An O atom (neighbours Ga at 1.88 Å (which has 4 O), Ga at 1.97 Å (5 O), In at 2.24 Å (5 O), In at 2.55 Å (6 O)) in non-crystalline InGaZnO4 formed by cooling at 270 kelvin per picosecond (quenched sample no. 3, free of defects) was studied in r²SCAN (remark: not checked against measurements; a learned potential made the glass), where its initial-state contribution to the O 1s binding energy shift from the average over O atoms in the defect-free film equals 0.22 eV.
Within ωB97M-V//r²SCAN+rVV10 with a CCSD(T) cluster correction, the reaction O-GaMe2* + H2O + H2O → O-GaMe(OH)* + CH4 + H2O (co-reactant's ligand exchange; following O-H* + GaMe3 → O-GaMe2* + CH4; the grafted Ga is bonded to one O and one OH of the surface) on α-cristobalite SiO2(101) terminated by 4.9 non-geminal single silanol groups per nm² (periodic surface cell, 1.63 nm²) (remark: not checked against measurements) is found to have a joint adsorption energy of the two molecules in the pre-reaction state, bound if negative of -1.43 eV, an energy of reaction between isolated reactants and isolated products of -1.11 eV, a reaction energy excluding product desorption (separated reactants to adsorbed products) of -2.09 eV and an energy required to desorb both gaseous products of 0.97 eV.